Simulation summary

glassy Ti35Al15N50 (NM calculation, pair cutoffs ri + rj + 0.45 Å from covalent radii) was studied in DFT-r2SCAN (remark: a learned potential made the glass), where its average Al-Al interatomic distance between neighbors equals 2.73 Å, its mean Al–N bond distance equals 1.91 Å, its mean Al–Ti bond distance equals 2.96 Å, its mean N–Ti bond distance equals 2.10 Å and its average Ti-Ti interatomic distance between neighbors equals 3.05 Å.